Computed values

r2SCAN+rVV10 run on WC(10-10)/NiSi2(110) interface, coincidence cell 3 finished: ideal work of separation = 3.14 J m⁻², shortest interatomic distance across the interface = 1.83 Å, contact potential difference Φ(WC) − Φ(NiSi2) = 0.755 eV
r2SCAN+rVV10 run on BaF2(111)/Ge2Sb2Te5(0001) interface, coincidence cell 2 finished: ideal work of separation = 0.225 J m⁻², shortest interatomic distance across the interface = 3.13 Å, interface dipole barrier = -0.143 eV
r2SCAN+rVV10 run on β-W(100)/BaH2(100) interface (remark: this method failed a lab check: work of separation) finished: ideal work of separation = 2.22 J m⁻²
r2SCAN+rVV10 run on Ag(111)/Ba3Nb2O8(0001) interface, coincidence cell 2 (remark: this method failed a lab check: work of separation) finished: ideal work of separation = 0.422 J m⁻²
r2SCAN+rVV10 run on SrP(10-10)/SrAs(10-10) interface finished: ideal work of separation = 2.02 J m⁻², shortest interatomic distance across the interface = 3.04 Å, interface dipole barrier = -0.229 eV
r2SCAN+rVV10 run on Fm-3m ZrC(100) on Fm-3m Al(111) finished: ideal work of separation = 2.15 J m⁻², shortest interatomic distance across the interface = 2.04 Å, contact potential difference Φ(ZrC) − Φ(Al) = -0.0113 eV
r2SCAN+rVV10 run on NaBr(100)/Se(10-10) interface finished: ideal work of separation = 0.229 J m⁻², shortest interatomic distance across the interface = 3.19 Å, interface dipole barrier = -0.0291 eV
r2SCAN+rVV10 run on IrO2(110)/Er(0001) interface, coincidence cell 2 finished: ideal work of separation = 6.08 J m⁻², shortest interatomic distance across the interface = 2.13 Å, contact potential difference Φ(IrO2) − Φ(Er) = 2.62 eV
r2SCAN+rVV10 run on CaCrO4(100)/V2O5(001) interface finished: ideal work of separation = 0.360 J m⁻², shortest interatomic distance across the interface = 2.55 Å, interface dipole barrier = 0.422 eV
r2SCAN+rVV10 run on tetragonal GeO2(100)/CsO(010) interface finished: ideal work of separation = 0.621 J m⁻², shortest interatomic distance across the interface = 2.98 Å, interface dipole barrier = 3.12 eV
r2SCAN+rVV10 run on KF(100)/CuAlS2(101) interface finished: ideal work of separation = 0.237 J m⁻², shortest interatomic distance across the interface = 2.03 Å, interface dipole barrier = -1.01 eV
r2SCAN+rVV10 run on K2Se(111)/BaS(100) interface finished: ideal work of separation = 0.359 J m⁻², shortest interatomic distance across the interface = 3.06 Å, interface dipole barrier = -1.05 eV
r2SCAN+rVV10 run on Fm-3m NaCl(100) on P-421m BaTe3(001) finished: ideal work of separation = 0.145 J m⁻², shortest interatomic distance across the interface = 3.25 Å, interface dipole barrier = -0.0734 eV
r2SCAN+rVV10 run on Pm-3m FeCo(110) on Pnma CaZrO3(001) (remark: this method failed a lab check: work of separation) finished: ideal work of separation = 1.44 J m⁻²
r2SCAN+rVV10 run on ZnO(10-10)/monoclinic HfZrO4(001) [ferroelectric hafnia (100)] interface, coincidence cell 3 finished: ideal work of separation = 1.61 J m⁻², shortest interatomic distance across the interface = 1.96 Å, interface dipole barrier = -0.600 eV
r2SCAN+rVV10 run on MgO(100)/SnO2(110) interface finished: ideal work of separation = 1.16 J m⁻², shortest interatomic distance across the interface = 1.98 Å, interface dipole barrier = -1.93 eV
r2SCAN+rVV10 run on LiBr(100)/Dy2O2Te(101) interface finished: ideal work of separation = 0.771 J m⁻², shortest interatomic distance across the interface = 1.87 Å, interface dipole barrier = 1.02 eV
r2SCAN+rVV10 run on F-43m ZnS(110) on Fm-3m PbTe(110) finished: ideal work of separation = 0.399 J m⁻², shortest interatomic distance across the interface = 2.71 Å, interface dipole barrier = 0.894 eV
r2SCAN+rVV10 run on Fd-3m MgAl2O4(110) on Pm-3m PbTiO3(110), fit 2 finished: ideal work of separation = 2.88 J m⁻², shortest interatomic distance across the interface = 1.84 Å, interface dipole barrier = 0.478 eV
r2SCAN+rVV10 run on cubic ZnS(110)/K2Se(110) interface finished: ideal work of separation = 0.631 J m⁻², shortest interatomic distance across the interface = 2.51 Å, interface dipole barrier = 2.61 eV
r2SCAN+rVV10 run on BaSnO3(100)/Ba2CaWO6(001) interface finished: ideal work of separation = 3.08 J m⁻², shortest interatomic distance across the interface = 1.96 Å, interface dipole barrier = 1.77 eV
r2SCAN+rVV10 run on MgO(100)/cubic HfO2(110) interface, coincidence cell 2 finished: ideal work of separation = 1.26 J m⁻², shortest interatomic distance across the interface = 1.99 Å, interface dipole barrier = -0.701 eV
r2SCAN+rVV10 run on monoclinic ZrO2(110)/CaAl4O7(110) interface finished: ideal work of separation = 2.39 J m⁻², shortest interatomic distance across the interface = 1.73 Å, interface dipole barrier = 0.0852 eV
r2SCAN+rVV10 run on Re(0001)–Ga2O3(100) (β-gallia structure) interface (remark: this method failed a lab check: a work of adhesion's change between two substrates) finished: ideal work of separation = 1.10 J m⁻², adhesion energy W_ad (capped at twice the metal's surface energy) = 1.10 J m⁻², Young's contact angle = 131 degrees
r2SCAN+rVV10 run on R-3m PdCoO2(0001) on P6/mmm LaGa2(0001), fit 3 finished: ideal work of separation = 5.37 J m⁻², shortest interatomic distance across the interface = 2.22 Å, contact potential difference Φ(PdCoO2) − Φ(LaGa2) = 4.44 eV
r2SCAN+rVV10 run on Fd-3m MgCu2(110) on Pm-3m BaSnO3(100), fit 3 (remark: this method failed a lab check: work of separation) finished: ideal work of separation = 2.34 J m⁻²
r2SCAN+rVV10 run on Fm-3m RbCl(110) on R3m BaTiO3(11-20) finished: ideal work of separation = 0.555 J m⁻², shortest interatomic distance across the interface = 2.73 Å, interface dipole barrier = -1.04 eV
r2SCAN+rVV10 run on ZnSe(100)/hexagonal CuAlO2(10-10) interface finished: ideal work of separation = 0.534 J m⁻², shortest interatomic distance across the interface = 2.10 Å, interface dipole barrier = 0.940 eV
r2SCAN+rVV10 run on Ir(111)/Fe3Al2Si4(010) interface finished: ideal work of separation = 4.79 J m⁻², shortest interatomic distance across the interface = 2.34 Å, contact potential difference Φ(Ir) − Φ(Fe3Al2Si4) = 0.501 eV
r2SCAN+rVV10 run on Ru(0001)/HfMo2(111) interface finished: ideal work of separation = 5.48 J m⁻², shortest interatomic distance across the interface = 2.66 Å, contact potential difference Φ(Ru) − Φ(HfMo2) = 0.411 eV
r2SCAN+rVV10 run on CdF2(111)/YOF(0001) interface finished: ideal work of separation = 1.27 J m⁻², shortest interatomic distance across the interface = 2.29 Å, interface dipole barrier = -0.284 eV
r2SCAN+rVV10 run on KErS2(0001)/TlErS2(0001) interface finished: ideal work of separation = 1.06 J m⁻², shortest interatomic distance across the interface = 3.17 Å, interface dipole barrier = -3.04 eV